* VSnS4 (P2/c), sheet, 1 layer: HSE06+D3(BJ) largest single-site spin moment (m_max) 1.126 μB
* Rb2VAs2 (Ibam): PBEsol (remark: doubtful: it relaxed to a cell whose proportions differ from the given one's by over 8%) largest single-site spin moment (m_max) 1.145 μB
* Cr1 Nb1 O6 Sr2 (C2/m): N12 (remark: not the ground state) largest single-site spin moment (m_max) 2.616 μB
* Al1 Cr1 Se3 (P2_1/m), ultrathin sheet, 2-layer-thick film: TASK largest single-site spin moment (m_max) 3.466 μB
* Nd1 S6 Y3 (P2_1/m), (100) face, film thickness 10.3 Å: HSE06 largest single-site spin moment (m_max) 2.847 μB
* dittmarite-type KH2MnPO5: HSE06 (remark: not the ground state) largest single-site spin moment (m_max) 4.611 μB
* Cs2U2O7 (C2/m), neutral U vacancy, 33-atom cell: r²SCAN largest single-site spin moment (m_max) 0.385 μB
* In1 Ni1 O3 (R3c), (11-20) face, film thickness 7.8 Å: PBEsol largest single-site spin moment (m_max) 0.879 μB
* vanadium monoselenide (Cmcm), Nb replacing vanadium, 1 in every 16 substituted: HSE06 largest single-site spin moment (m_max) 2.575 μB
* Ba4 O9 Ta2 (P6_3/m), Br replacing O (4-fold site), 1 in every 18 substituted: HSE06 (remark: doubtful: differences from other cells or methods may come from unequal k-meshes, smearings or other settings) largest single-site spin moment (m_max) 0.296 μB
* cesium tetrachloroferrate(III) (Pnma): r2SCAN+rVV10 largest single-site spin moment (m_max) 3.885 μB
* Ba1 Fe1 Ni1 O8 P2 (R3): HSE06 largest single-site spin moment (m_max) 3.681 μB
* VNbW2O10 (P4mm): r²SCAN largest single-site spin moment (m_max) 0.686 μB
* Cr1 N6 W5 (P3m1): HISS largest single-site spin moment (m_max) 2.159 μB
* Ca1 Mo2 O4 (Imma): GAM largest single-site spin moment (m_max) 2.176 μB
* In2 Mn1 O8 Te1 (Cmmm), (100) face, film thickness 9.9 Å: r2SCAN+rVV10 largest single-site spin moment (m_max) 2.643 μB
* O8 Si2 Sr3 V1 (P-3m1): PBEsol largest single-site spin moment (m_max) 2.228 μB
* Li3 O4 U1 (I4/mmm), (100) face, film thickness 11.1 Å: PBEsol largest single-site spin moment (m_max) 0.908 μB
* Cl6 Cs2 Mn1 (Fm-3m): r²SCAN largest single-site spin moment (m_max) 3.010 μB
* wadsleyite (magnesium orthosilicate), Mo replacing Mg (site 2 of 3), 1 in every 16 substituted: r2SCAN+rVV10 (remark: doubtful: differences from other cells or methods may come from unequal k-meshes, smearings or other settings) largest single-site spin moment (m_max) 1.258 μB
* TaCrN (P31m), (10-10) surface, 4.4 Å film: HISS largest single-site spin moment (m_max) 2.936 μB
* Cr1 N4 Ti2 Zr1 (R3m), (11-20) face, film thickness 6.1 Å: PBEsol (remark: doubtful: the result may have an error that comes from the set-up or the analysis) largest single-site spin moment (m_max) 2.126 μB
* nickel manganite (Imma): MS1 largest single-site spin moment (m_max) 4.274 μB
* ilmenite-type nickel(II) titanate: mTASK largest single-site spin moment (m_max) 1.723 μB; vs measured: ordered moment 2.2 μB (trigonal, for Ni, 4.2 K)